First-principles data

HCOO/Ir(111) adsorption system | rev-vdW-DF2 | shortest bond from adsorbate O to surface Ir: 2.10 Å | O-C bond length within the adsorbate: 1.27 Å | C-H bond length within the adsorbate: 1.10 Å